{"formula": "ZrN", "sg": "Fm-3m, #225", "case": "vanadium-for-Zr substitution, rich limits from the elemental reference phases or the onset of spontaneous vacancy formation, neglecting secondary compound phases", "xc": "RPBE on r2SCAN geometries", "remark": "not checked against measurements", "defect formation energy of dissolved V, Zr-rich chemical potentials, bulk V reference [eV]": 1.43, "defect formation energy of dissolved V, N-rich chemical potentials, bulk V reference [eV]": -0.54}